Calculated properties

[HSE] O vacancy with added F near the amorphous Al₂O₃/amorphous In₃GaZn₂O₈ interface, d_int = 2.2 Å (in a-Al₂O₃, from interface #1) (remark: one site in one model; a nearby site is lower; a lower state of another sort isn't counted; a lower structure may be missing; not checked against measurements): binding energy (positive if bound) relative to interstitial F 4.8 Å into the amorphous Al2O3 (Fermi level at the VBM of amorphous In3GaZn2O8) = 2.22 eV, binding energy (positive if bound) relative to interstitial F 4.8 Å into the amorphous Al2O3 (Fermi level at mid-gap of amorphous In3GaZn2O8) = 2.22 eV, binding energy (positive if bound) relative to interstitial F 4.8 Å into the amorphous Al2O3 (Fermi level at the CBM of amorphous In3GaZn2O8) = 2.22 eV